Computed values

* bulk SiGe (F-43m) in which 3.7% of the silicon sites are occupied by indium (impurity density 8.7×10²⁰ cm⁻³), ordered alloy, periodic array of neutral dopants, at the undoped r2SCAN lattice, no spin-orbit coupling: HSE06 on r2SCAN geometries (remark: not checked against measurements) shift of the valence band edge on doping (aligned at the host's cores) 0.293 eV, spectral weight kept by the valence band edge 78 %, share of the valence band edge on In 8.6 %, shift of the conduction band edge on doping (aligned at the host's cores) 0.055 eV, spectral weight kept by the conduction band edge 97 %, share of the conduction band edge on In 1.5 %
* c-Ge (Fd-3m) at a substitutional Si doping level of 2.0×10²⁰ cm⁻³ (atomic fraction 0.463%), periodic array of neutral dopants, at the undoped r2SCAN lattice, no spin-orbit coupling, conduction band edge taken at L: TASK on r2SCAN geometries (remark: not checked against measurements) shift of the valence band edge on doping (aligned at the host's cores) -0.003 eV, spectral weight kept by the valence band edge 100 %, share of the valence band edge on Si 0.3 %, shift of the conduction band edge on doping (aligned at the host's cores) 0.001 eV, spectral weight kept by the conduction band edge 100 %, share of the conduction band edge on Si 0.3 %
* 2H-MoS2:Re (P63/mmc, 12.5% Mo-site substitution, [Re] = 2.3×10²¹ cm⁻³), bulk layered crystal, periodic array of neutral dopants, at the undoped r2SCAN+rVV10 lattice, no spin-orbit coupling: TASK on r2SCAN+rVV10 geometries (remark: not checked against measurements) shift of the valence band edge on doping (aligned at the host's cores) -0.097 eV, spectral weight kept by the valence band edge 98 %, share of the valence band edge on Re 5.7 %, shift of the conduction band edge on doping (aligned at the host's cores) -0.122 eV, spectral weight kept by the conduction band edge 94 %, share of the conduction band edge on Re 14 %
* 3C-SiC (space group F-43m) doped with 3.0×10²¹ cm⁻³ Sb occupying 6.25% of the Si sites, periodic array of neutral dopants, at the undoped r2SCAN lattice, no spin-orbit coupling: r²SCAN (remark: not checked against measurements) shift of the valence band edge on doping (aligned at the host's cores) -0.122 eV, spectral weight kept by the valence band edge 97 %, share of the valence band edge on Sb 3.1 %, shift of the conduction band edge on doping (aligned at the host's cores) -0.153 eV, spectral weight kept by the conduction band edge 98 %, share of the conduction band edge on Sb 14 %
* 3C-SiC (space group F-43m) doped with 1.5×10²¹ cm⁻³ B occupying 3.12% of the Si sites, periodic array of neutral dopants, at the undoped r2SCAN lattice, no spin-orbit coupling: TASK on r2SCAN geometries (remark: not checked against measurements) shift of the valence band edge on doping (aligned at the host's cores) 0.158 eV, spectral weight kept by the valence band edge 98 %, share of the valence band edge on B 1.3 %, shift of the conduction band edge on doping (aligned at the host's cores) 0.135 eV, spectral weight kept by the conduction band edge 100 %, share of the conduction band edge on B 0.4 %
* hexagonal SiC (4H, P6₃mc) with 1.0×10²¹ Bi atoms/cm³ occupying 2.08% of the Si positions, periodic array of neutral dopants, site beside 4 C (quasi-cubic), at the undoped r2SCAN lattice, site symmetry 3m, no spin-orbit coupling: r²SCAN (remark: not checked against measurements; another form is close in energy, and other methods may prefer it; its carriers are neither clearly free nor bound) shift of the valence band edge on doping (aligned at the host's cores) -0.025 eV, spectral weight kept by the valence band edge 97 %, share of the valence band edge on Bi 0.7 %, spin splitting of the valence band edge (minority minus majority) 0.003 eV, shift of the conduction band edge on doping (aligned at the host's cores) -0.095 eV, spectral weight kept by the conduction band edge 94 %
* P-doped 2H-MoS2 (P63/mmc) with 1% of S sites substituted (3.7×10²⁰ cm⁻³), bulk layered crystal, periodic array of neutral dopants, at the undoped r2SCAN+rVV10 lattice, no spin-orbit coupling: LAK on r2SCAN+rVV10 geometries (remark: not checked against measurements) shift of the valence band edge on doping (aligned at the host's cores) 0.051 eV, spectral weight kept by the valence band edge 96 %, share of the valence band edge on P 1.9 %, shift of the conduction band edge on doping (aligned at the host's cores) 0.013 eV, spectral weight kept by the conduction band edge 99 %, share of the conduction band edge on P 0.1 %
* rhombohedral InGaZnO4 (R3m) with Si substituting for 11.1% of the In (1.4×10²¹ dopants per cm³), crystal with Ga and Zn in separate layers, periodic array of neutral dopants, at the undoped r2SCAN lattice, no spin-orbit coupling: TASK on r2SCAN geometries (remark: not checked against measurements) shift of the valence band edge on doping (aligned at the host's cores) 0.018 eV, spectral weight kept by the valence band edge 96 %, share of the valence band edge on Si 0.0 %, shift of the conduction band edge on doping (aligned at the host's cores) -0.155 eV, spectral weight kept by the conduction band edge 98 %, share of the conduction band edge on Si 1.5 %